DFT results

Within r2SCAN+rVV10, the reaction Ta-O + HF → Ta-F + H-O of one molecule with one Ta-O bond in amorphous Ta2O5 network (at one 1.84 Å bond picked as typical, with the attacked Ta bonded to 6 O, and the leaving O to 2 Ta at an angle of 145° to the bond, in the product) (remark: a learned potential made the glass; other bonds change too; the attacked bond doesn't fully break) is found to have a separation between the Ta under attack and the departing O of 2.13 Å, a d(Ta–F) between the attacked atom and the F from the molecule of 1.95 Å, a distance between the F of the molecule and the transferred H of 3.08 Å and a distance of the transferred hydrogen atom from the leaving oxygen atom of 0.99 Å.